1. NaInTe2 (space group I4/mcm): an optimally tuned hybrid (PBE-based) tuned short-range exact-exchange admixture 31.2 %, ⟨r²⟩ − ⟨r⟩² of the Wannier function used for tuning 3.00 Å²
2. orthorhombic CuBiSeBr$_{2}$ (space group Pnma): an optimally tuned hybrid (PBE-based) tuned short-range exact-exchange admixture 29.6 %, ⟨r²⟩ − ⟨r⟩² of the Wannier function used for tuning 0.70 Å²
3. α-Rb$_{2}$Te (space group Pnma): an optimally tuned hybrid (PBE-based) tuned short-range exact-exchange admixture 44.7 %, ⟨r²⟩ − ⟨r⟩² of the Wannier function used for tuning 3.35 Å²
4. rhombohedral ordered MgHf$_{0.5}$Ti$_{0.5}$O$_{3}$ (space group R3): an optimally tuned hybrid (PBE-based) tuned short-range exact-exchange admixture 28.3 %, ⟨r²⟩ − ⟨r⟩² of the Wannier function used for tuning 0.98 Å²